When Al3Pd4La (C2/m) ((0001)-plane biaxial strain: +2%, cell clamped out of plane) is calculated with DFT-HSE06, the density of states within about 0.2 eV of the Fermi level is 0.376 states/eV per atom.
When AlPdMg2 (P63/mmc) is calculated with DFT (LDA), the density of states within about 0.2 eV of the Fermi level is 0.306 states/eV per atom.
When VPt2S2Se4 (P-3m1) (spins ferromagnetic) is calculated with r2SCAN+D3(BJ), the lattice constant a is 3.627 Å, the lattice constant c is 15.73 Å, the density is 7.605 g/cm³ and the mean distance to the nearest neighbour is 2.475 Å.
We ran AM05 on Bi2Sn2Mg (R-3m) and found that its volume is 29.9 Å³ per atom.
When Nb2HfSi2C5 (R3m) is calculated with DFT-r2SCAN, the volume is 13.0 Å³ per atom.
When Zn2NiCo11Ru2 (I4/mmm) ((001)-plane biaxial strain: +2%, cell clamped out of plane) is calculated with DFT-PBEsol (remark: doubtful), the energy relative to the unstrained cell is 12.04 meV/atom.
We ran DFT-HSE06 on Cu5AgNi2 (C2/m) (under biaxial strain of -1% in the (010) plane) and found that its density of states within about 0.2 eV of the Fermi level is 0.200 states/eV per atom, its spin polarisation near the Fermi level is -0.19 % and its largest spin moment on one atom is 1.052 μB.
When CdSnSe (R3m) is calculated with DFT-PBEsol, the volume is 29.7 Å³ per atom.
When MgCd2Se2Te (P3m1) is calculated with DFT-PBEsol, the volume is 29.7 Å³ per atom.
We ran DFT-r2SCAN on PbGe2Si5 (Pmm2) (at 2 GPa) (remark: doubtful: the gap is so narrow that the bands may be crossed or inverted) and found that its calculated band gap is 0.05 eV.
When GaYAg2GeO6 (C2) is calculated with DFT-PBEsol, the mean electron mass is 0.48 electron masses.
We ran DFT-r2SCAN on K2Ca2SbBi (P4mm) and found that its mean electron mass is 0.23 electron masses.
We ran PET-OMAD-S (machine-learned potential) on Pd2Se3 (R-3) and found that its energy of formation is -0.30 eV per atom.
When Sc6O (P-31m) is calculated with DFT-HSE06 (remark: doubtful: it includes the strain energy of another functional's geometry), the energy of formation is -0.88 eV per atom.
We ran DFT-HSE06 on Ni3PtGe2 (P4mm) (remark: doubtful: it includes the strain energy of another functional's geometry) and found that its energy of formation is -0.41 eV per atom.
We ran MN12-SX on L12 Ni3Fe (Pm-3m) and found that its density of states within about 0.2 eV of the Fermi level is 0.284 states/eV per atom, its spin polarisation near the Fermi level is -37.82 % and its largest spin moment on one atom is 3.391 μB. As measured, it has an ordered moment of 3.1 μB (single crystal, for Fe, 300 K, atomically ordered, neutron scattering).